DFT results

[r2SCAN+rVV10] free-standing (101) slab of polar orthorhombic (Pca21) Hf0.5Zr0.5O2 with 8 cation layers, polar axis c, Hf and Zr in alternate planes, at -1.5% biaxial strain, bare, faces named by its polarization as cut (remark: not checked against measurements): energy of the equally strained crystal that it was cut from relative to the bulk monoclinic (P21/c) phase without strain = 57.9 meV per cation
[LDA on r2SCAN+rVV10 geometries] free-standing (011) slab of polar orthorhombic (Pca21) ZrO2 with 8 cation layers, ε_biaxial = -1.5%, bare slab, polar axis ∥ [001], +/− faces defined by as-cut P (remark: not checked against measurements): energy of the equally strained crystal that it was cut from relative to the bulk monoclinic (P21/c) phase without strain = 34.3 meV per cation
[r2SCAN on r2SCAN+rVV10 geometries] isolated slab with 6 metal-atom layers built from bulk antipolar Pbca HfO2 in the (100) orientation, hkl for a 10.0 × 5.2 × 5.0 Å cell, ε_biax = +1.5%, bare (remark: not checked against measurements): energy of the equally strained crystal that it was cut from relative to the bulk monoclinic (P21/c) phase without strain = 59.3 meV per cation